compound, case, functional, remark, initial-state Zn 1s core-level shift (CLS) from the mean Zn binding energy in the defect-free film [eV], "initial-state contribution to the Zn 1s binding energy shift, referenced to the same atom with no defect present [eV]"
amorphous InGaZnO4 (cooled at 3 K/ps), "Zn atom (bonded to 4 O; 3.26 Å from the defect) at an O vacancy holding one H (charge -1; as H on metal; the missing O was bonded to 2 Ga and 1 Zn; nearest metals Ga at 1.6 Å, Zn at 1.7 Å, Ga at 2.1 Å, Ga at 3.1 Å and Zn at 3.5 Å)", r²SCAN, "not checked against measurements; a learned potential made the glass; it may ionize in a larger cell; metals trap two of the electrons, and in HSE06 such forms are almost never as stable as charge +1; without the cell's charged background, about 0.2 eV higher per unit of positive charge; with the core hole its sign may differ", 0.12, -0.01